DFT results

AlCu₂InSe₄ in I4̄, no. 82, V_Se defect, at the chemical potential limit most favorable to the defect by r2SCAN with HSE06 band edges => formation energy in the +2 charge state with the Fermi level at the valence band maximum 1.36 eV, formation energy in the +1 charge state with the Fermi level at the valence band maximum 2.48 eV, formation energy in the 0 charge state with the Fermi level at the valence band maximum 1.88 eV, formation energy in the -1 charge state with the Fermi level at the valence band maximum 3.70 eV, formation energy in the -2 charge state with the Fermi level at the valence band maximum 5.14 eV
RhSbSe in P2₁3, no. 198, Br_Se defect, at the chemical potential limit most favorable to the defect by r2SCAN with HSE06 band edges (remark: further charges may be stable) => formation energy in the +1 charge state with the Fermi level at the valence band maximum 0.40 eV, formation energy in the 0 charge state with the Fermi level at the valence band maximum 1.54 eV
N₂O₆Pd in P2₁/c, no. 14, Cl_O defect, 4e site (0.03, 0.19, 0.21), in equilibrium with the decomposition products of the host by r2SCAN+rVV10 with HSE06 band edges => formation energy in the +1 charge state with the Fermi level at the valence band maximum 1.87 eV, formation energy in the 0 charge state with the Fermi level at the valence band maximum 2.74 eV, formation energy in the -1 charge state with the Fermi level at the valence band maximum 4.99 eV
ScInS3 in Cmc21, In on Sc's site, in the growth that favours it most by r2SCAN+rVV10 with HSE06 band edges => formation energy in the +2 charge state with the Fermi level at the valence band maximum 0.52 eV, formation energy in the 0 charge state with the Fermi level at the valence band maximum -0.08 eV, formation energy in the -1 charge state with the Fermi level at the valence band maximum 2.70 eV, formation energy in the -2 charge state with the Fermi level at the valence band maximum 5.78 eV
CdZnS2 in Pna21, Zn on Cd's site, in the growth that favours it most by r2SCAN with HSE06 band edges => formation energy in the +2 charge state with the Fermi level at the valence band maximum 0.73 eV, formation energy in the 0 charge state with the Fermi level at the valence band maximum 0.10 eV
AgIn₃P₂Te₂ in P4̄m2, no. 115, Sr_Ag defect, at the chemical potential limit most favorable to the defect by r2SCAN+rVV10 with HSE06 band edges => formation energy in the +1 charge state with the Fermi level at the valence band maximum 0.88 eV, formation energy in the 0 charge state with the Fermi level at the valence band maximum 1.59 eV, formation energy in the -1 charge state with the Fermi level at the valence band maximum 2.95 eV
ilmenite-type GeMgO₃ in R3̄, no. 148, Cl_O defect, at the chemical potential limit most favorable to the defect by r2SCAN with HSE06 band edges (remark: further charges may be stable) => formation energy in the +1 charge state with the Fermi level at the valence band maximum -0.39 eV, formation energy in the -1 charge state with the Fermi level at the valence band maximum 10.87 eV
zircon-type YAsO4 in I41/amd, As vacancy, in the growth that favours it most by r2SCAN with HSE06 band edges (remark: further charges may be stable) => formation energy in the -5 charge state with the Fermi level at the valence band maximum 26.40 eV